## trigonal CaMgAg2Ga2 in P-3m1, No. 164
r2SCAN meta-GGA results
field gradient Vzz (Ca): -0.95 ×10²¹ V/m²
field gradient's asymmetry (Ca): 0.00
quadrupole coupling size (Ca): 0.936 MHz
highest NQR line (Ca): 0.201 MHz
field gradient Vzz (Mg): 0.54 ×10²¹ V/m²
field gradient's asymmetry (Mg): 0.00

## Ca2Ni3ZnGe4 in P-4m2
r2SCAN meta-GGA results
field gradient Vzz (Ca): 1.18 ×10²¹ V/m²
field gradient's asymmetry (Ca): 0.45
quadrupole coupling size (Ca): 1.16 MHz
highest NQR line (Ca): 0.244 MHz
field gradient Vzz (Zn): -0.22 ×10²¹ V/m²
field gradient's asymmetry (Zn): 0.00

## Li2MnGe3O8 in R-3m
r²SCAN+U results
field gradient Vzz (Li): 0.078 ×10²¹ V/m²
field gradient's asymmetry (Li): 0.00
quadrupole coupling size (Li): 0.075 MHz
highest NQR line (Li): 0.038 MHz
field gradient Vzz (Mn): -5.65 ×10²¹ V/m²
field gradient's asymmetry (Mn): 0.00

## cubic GdTl3 in Pm-3m, No. 221
r2SCAN meta-GGA results
field gradient Vzz (Tl): 28.4 ×10²¹ V/m²
field gradient's asymmetry (Tl): 0.01